Simulation summary

1. an extra H atom in amorphous Ta50C25N25, in one cell, at the most stable site, with nearby atoms Ta 1.90, Ta 2.05, Ta 2.15 Å away: r2SCAN (remark: a learned potential made the glass) net Bader charge of the hydrogen atom -0.50 e, approximate partial volume of H 0.5 Å^3, maximum host-atom displacement d<sub>max</sub> (found for tantalum) 0.05 angstrom
2. Ru (P6<sub>3</sub>/mmc), (0001) cleavage through a layer of interstitial H, 7.9 H per nm² or 1 per 2 primitive cells of the plane, neutral cell, cut between atomic planes 2.13 Å apart, with H on the relaxed surface after cleaving: r2SCAN H Bader charge -0.26 e, d<sub>min</sub>(H-Ru) 1.87 angstrom, vertical position of H with respect to the outermost host atom (positive outward) 1.05 angstrom